DFT results

## AgAuSn2Sb2 (#29)
r2SCAN results
remark: doubtful: it includes the strain energy of another functional's geometry
energy of mixing from AuSnSb and AgSnSb in the Pbca structure: 10.41 meV/atom